Calculated properties

ωB97M-V/SMD//B3LYP-D4 with no outer waters predicts that aqueous [WOF(OH)3]⁻ (distorted trigonal bipyramidal, doublet) has a Wiberg bond order from W to F of 0.53, a Wiberg bond order from W to oxo of 1.67 and a Wiberg bond order from W to hydroxide of 0.70.